Crystal	System	Method	Remark	ΔBE(Hf 4f7/2) vs. the substrate peak [eV]	Initial-state term of ΔE_B(Hf 4f7/2) relative to the substrate line [eV]	Relaxation contribution to the Hf 4f7/2 chemical shift with respect to the substrate peak [eV]
aminated m-HfO2(001) with 3.8 bridging NH2/nm² and 3.8 bridging OH/nm²	surface Hf atom (bonded to 5 O and N, and to O of the adsorbate; 1.2 Å below the adsorbate-free surface's top heavy atom; one of 2 alike) beside reacted acetylacetone (enol) (split into C5H7O2 (on Hf) and H (on N)), adsorbate coverage of 0.95 per nm²	r²SCAN ΔSCF on r²SCAN+rVV10 geometries	its lab check passed, but had no case like this; the surface is metastable, as it has a lower form; other products may be lower; less sure for a transition metal in a compound	-0.09	-0.23	0.14